DFT results

With PBE, we obtain for Fe4CoPtNi4 (Pm) (+3% biaxial strain in the (001) plane) a longest Ni–neighbour distance in the first coordination sphere of 2.662 angstrom and a strain perpendicular to the (001) plane of -1.933 %.
Calculations on zinc(II) fluoride (ZnF$_{2}$) (No. 225) with r2SCAN yield an E$_{f}$ of -2.4 eV atom⁻¹. In the lab, ZnF2 (P42/mnm) shows a formation enthalpy of -764.4 kJ/mol (298 K, fluorine bomb calorimetry).